1. beta-silicon nitride in P6_3/m, pair made of a Hf atom occupying a Si lattice site and an interstitial O atom, net spin moment: 0 μB for charge 0, 1 μB for charge -1: DD-r2SCAN + one-dimensional multiphonon theory with HSE06 coupling (remark: a lower electronic state was found; one charge is never the lowest (negative U); the carrier changes its orbital on the way; one vibration describes it poorly; from an extrapolated curve; other routes probably dominate; such values missed their lab check badly, and real capture can be far faster) direct multiphonon capture cross-section at 300 K (electron capture at charge 0) 8.2e-17 cm²
2. zinc-blende GaAs in F-43m, interstitial As, net spin 0 μB at charge +1 and 1 μB at charge 0, in a metastable form at charge 0: r2SCAN + one-dimensional multiphonon theory with HSE06 coupling (remark: one vibration describes it poorly; such values missed their lab check badly, and real capture can be far faster) direct multiphonon capture cross-section at 300 K (hole capture at charge 0) 4.7e-17 cm²
3. monoclinic zirconia, Pt atom occupying a Zr lattice site, net spin moment: 1 μB for charge -1, 0 μB for charge -2, metastable defect configuration for charge -2: DD-r2SCAN + one-dimensional multiphonon theory with HSE06 coupling (remark: one charge is never the lowest (negative U); depends on where the coupling is taken; such values missed their lab check badly, and real capture can be far faster) direct multiphonon capture cross-section at 300 K (electron capture at charge -1) 3.3e-18 cm²
4. 3C-SiC in F-43m, B on Si's site, net spin 1 μB at charge 0 and 0 μB at charge -1: r2SCAN + one-dimensional multiphonon theory with HSE06 coupling (remark: from an extrapolated curve; near or past the s-wave limit, so it only shows fast capture; such values missed their lab check badly, and real capture can be far faster) direct multiphonon capture cross-section at 300 K (hole capture at charge -1) 3e-14 cm²
5. beta-gallium oxide in C2/m, pair made of a Ca atom occupying a Ga lattice site and an O vacancy, Ga site with 6 O neighbours at a mean 2.00 Å and O site with 3 Ga neighbours at a mean 1.87 Å, magnetic moment 1 μ_B at q = 0 and 0 μ_B at q = -1, metastable configuration at q = 0: r2SCAN + one-dimensional multiphonon theory with HSE06 coupling (remark: one charge is never the lowest (negative U); the host also self-traps holes; from an extrapolated curve; other routes probably dominate; near or past the s-wave limit, so it only shows fast capture; such values missed their lab check badly, and real capture can be far faster) direct multiphonon capture cross-section at 300 K (hole capture at charge -1) 2.5e-14 cm²
6. InGaZnO4 (IGZO) in P2/m, pair made of a Ga antisite on the Zn site and a W atom occupying an In lattice site, ordered cation arrangement, at the In site with 6 O nearest neighbours, mean distance 2.19 Å, net magnetization 1 μB in charge state +3 and 2 μB in charge state +2: HSE06 + one-dimensional multiphonon theory (remark: the pair isn't bound at some charges; from an extrapolated curve; near or past the s-wave limit, so it only shows fast capture; such values missed their lab check badly, and real capture can be far faster) direct multiphonon capture cross-section at 300 K (electron capture at charge +3) 2.2e-13 cm², direct multiphonon capture cross-section at 150 K (electron capture at charge +3) 4.4e-13 cm², direct multiphonon capture cross-section at 450 K (electron capture at charge +3) 1.5e-13 cm², direct multiphonon capture coefficient at 300 K (electron capture at charge +3) 5.2e-06 cm³/s, activation energy of the capture cross-section near 300 K (electron capture at charge +3) -0.03 eV
7. baddeleyite-type hafnium oxide, pair made of an Al atom occupying a Hf lattice site and an O vacancy, 3-fold Hf-coordinated O site, mean distance 2.08 Å, total magnetic moment 1 μB for q = 0 and 0 μB for q = -1, metastable configuration for q = -1: DD-r2SCAN + one-dimensional multiphonon theory with HSE06 coupling (remark: such values missed their lab check badly, and real capture can be far faster) direct multiphonon capture cross-section at 300 K (electron capture at charge 0) 3.6e-15 cm²
8. anatase titanium dioxide, Sc atom occupying a Ti lattice site, net spin moment: 0 μB for charge +1, 1 μB for charge 0: r2SCAN + one-dimensional multiphonon theory with HSE06 coupling (remark: the same atoms are lower as another defect; the spin is unsure; may be a broken-symmetry spin state; the carrier changes its orbital on the way; the host also self-traps holes; from an extrapolated curve; such values missed their lab check badly, and real capture can be far faster) direct multiphonon capture cross-section at 300 K (hole capture at charge 0) 1.4e-17 cm²
9. GaN (gallium nitride), pair made of a P atom occupying a N lattice site and interstitial Ga, net spin moment: 1 μB for charge +2, 0 μB for charge +1: r2SCAN + one-dimensional multiphonon theory with HSE06 coupling (remark: one charge is never the lowest (negative U); near or past the s-wave limit, so it only shows fast capture; such values missed their lab check badly, and real capture can be far faster) direct multiphonon capture cross-section at 300 K (electron capture at charge +2) 7.6e-13 cm²
10. Si2N2O in Cmc21, N on O's site, net spin 1 μB at charge 0 and 0 μB at charge -1: DD-r2SCAN + one-dimensional multiphonon theory with HSE06 coupling (remark: from an extrapolated curve; other routes probably dominate; such values missed their lab check badly, and real capture can be far faster) direct multiphonon capture cross-section at 300 K (hole capture at charge -1) 1.6e-18 cm²
11. c-indium oxide, Hg atom occupying an In lattice site, In sublattice position coordinated by 6 O atoms, mean separation 2.19 Å, total spin magnetization 1 μB (charge state 0), 0 μB (charge state -1): HISS + one-dimensional multiphonon theory with HSE06 coupling (remark: other routes probably dominate; such values missed their lab check badly, and real capture can be far faster) direct multiphonon capture cross-section at 300 K (electron capture at charge 0) 6.7e-21 cm²
12. quartz (silica) in P3_221, pair made of a Ge atom occupying a Si lattice site and an interstitial Na atom, net spin moment: 0 μB for charge +1, 1 μB for charge 0, metastable defect configuration for charge 0: r2SCAN + one-dimensional multiphonon theory with HSE06 coupling (remark: one charge is never the lowest (negative U); from an extrapolated curve; near or past the s-wave limit, so it only shows fast capture; such values missed their lab check badly, and real capture can be far faster) direct multiphonon capture cross-section at 300 K (electron capture at charge +1) 7.4e-13 cm²
13. tetragonal SrTiO3 in I4/mcm, Cr on Ti's site, net spin 2 μB at charge 0 and 3 μB at charge -1: HISS + one-dimensional multiphonon theory with HSE06 coupling (remark: the carrier changes its orbital on the way; depends on the cell's size; may include a distortion of the host itself; from an extrapolated curve; other routes probably dominate; such values missed their lab check badly, and real capture can be far faster) direct multiphonon capture cross-section at 300 K (hole capture at charge -1) 1.1e-15 cm²